PBEsol run on LiGaSTe (space group Cc) finished: frequency of the lowest Γ-point optical mode (negative values denote imaginary frequencies) = 59.94 1/cm, relative permittivity εr (electronic contribution, averaged over directions) = 6.597, static refractive index n(0) averaged over directions = 2.568
HSE06 run on HfTa2Ge2Si4 (space group C222) finished: DOS within ~0.2 eV of EF = 0.167 states/eV per atom
PBEsol run on TiNb2Al9 (space group Fmmm), external pressure of 5 GPa finished: atomic volume = 15.1 Å3/atom
HSE06 run on LaPt4Zn (space group Cmmm) finished: atomic volume = 18.3 Å3/atom
PET-MAD-S 1.6 (machine-learned potential) run on CaIn4Sb2 (space group C2/m) finished: formation energy from the elements = -0.24 eV/atom
HSE06 run on ScInW2N6 (space group Pm), -3% biaxial strain in the (100) plane finished: calculated smallest direct gap = 2.577 eV, total energy per atom referenced to zero strain = 18.71 meV atom⁻¹, mean in-plane stress σ∥ (positive = tensile) = -7.064 GPa
PBEsol run on Y2Cu2In (space group Immm) finished: longitudinal acoustic velocity (polycrystalline average) = 4.231 km/s, vt (polycrystal) = 2.111 km/s, Debye characteristic temperature from elastic data = 257.9 K
r2SCAN+rVV10 run on AlBN2 (space group Pm), external pressure of 2.5 GPa finished: longest center-to-vertex distance in the Al coordination polyhedron = 1.963 Å, relative volume change = -2.455 %